Within rev-vdW-DF2//r2SCAN+rVV10, the reaction Ru(tmm)(CO)3 → C7H5O3Ru* + H* (by C-H scission; Ru(tmm)(CO)3 = tricarbonyl(trimethylenemethane)ruthenium) on bare (110) face of tungsten (cell footprint 1.13 nm²) (remark: r2SCAN+rVV10 missed its lab check on barriers; the adsorbed molecule has a nearly broken bond) is found to have an activation barrier (from the adsorbed state) of 0.33 eV.

The reaction AlMe2(OiPr) → AlMe(OiPr)* + Me* (AlMe2(OiPr) = isopropoxodimethylaluminium) at a full inhibitor layer of acetylacetone (enol) (bound by Hacac → C5H7O2* + ½ H2; 2.5 per nm²) on bare (0001) face of ruthenium (1.57 nm² supercell, gas pressure 10 Pa) was studied in transition-state theory on rev-vdW-DF2//r2SCAN+rVV10 (remark: not checked against measurements; the inhibitors move aside, over an unknown barrier; the product can fall back, so it assumes a further step that takes 1 s; with estimated vibrations), where its log10 of the net rate per site in s⁻¹, ignoring competing reactions (150 °C) equals -6.4, its log10 of the net rate per site in s⁻¹, ignoring competing reactions (250 °C) equals -8.0 and its log10 of the net rate per site in s⁻¹, ignoring competing reactions (350 °C) equals -9.2.